{"formula": "4H-SiC", "sg": "P63mc", "case": "As on Si's site next to Cl on C's site, 4H polytype, charge +1, spin 1/2, on the hexagonal site of C and the hexagonal site of Si, about Cs symmetry, nucleus: C with 4 Si at 1.83 to 1.90 Å, 1.83 Å from the atom with the most spin", "xc": "HSE06", "isotropic ¹³C hyperfine coupling constant [MHz]": 28.1, "¹³C anisotropic hyperfine parameter b (A∥ = a + 2b) [MHz]": 1.39, "Voronoi atomic spin population ρ [electrons]": 0.028, "net s-electron spin within the atom's projector augmented-wave sphere [electrons]": 0.004, "p contribution to the site's PAW-sphere spin magnetisation [electrons]": 0.001}
{"formula": "diamond (C)", "case": "tungsten substitutional (W_C), charge -1, spin 1/2, about D2d symmetry, nucleus: C with 4 C at 1.54 to 1.56 Å, 2.96 Å from the atom with the most spin, mean of 4 alike", "xc": "HSE06", "isotropic ¹³C hyperfine coupling constant [MHz]": 2.65, "¹³C anisotropic hyperfine parameter b (A∥ = a + 2b) [MHz]": 0.72, "Voronoi atomic spin population ρ [electrons]": 0.005, "p contribution to the site's PAW-sphere spin magnetisation [electrons]": -0.001}
{"formula": "m-ZrO₂", "case": "carbon replacing oxygen next to hafnium replacing zirconium (C_O–Hf_Zr), charge +1, spin 1/2, on the O site with 3 Zr at a mean 2.09 Å, about C1 symmetry, nucleus: C with 1 O at 1.44 Å, 1 Zr at 2.15 Å and 1 Hf at 2.22 Å, part of the defect and with the most spin", "xc": "PBEsol on HSE06 geometries", "isotropic ¹³C hyperfine coupling constant [MHz]": 61.9, "¹³C anisotropic hyperfine parameter b (A∥ = a + 2b) [MHz]": 55.9, "Voronoi atomic spin population ρ [electrons]": 0.638}
{"formula": "ZrHfO₄", "sg": "Pc", "case": "carbon replacing oxygen next to strontium replacing hafnium (C_O–Sr_Hf), polar orthorhombic phase, Hf and Zr in alternate (001) planes, charge +1, spin 1/2, on the O site with 2 Hf and 2 Zr at a mean 2.19 Å, about C1 symmetry, nucleus: C with 2 O at 1.38 to 1.39 Å, 1 Zr at 2.28 Å and 2 Hf at 2.36 to 2.75 Å, part of the defect and with the most spin", "xc": "DD-PBE0 on HSE06 geometries", "remark": "this charge is never the stable one", "isotropic ¹³C hyperfine coupling constant [MHz]": 69.8, "¹³C anisotropic hyperfine parameter b (A∥ = a + 2b) [MHz]": 61.9, "Voronoi atomic spin population ρ [electrons]": 0.557}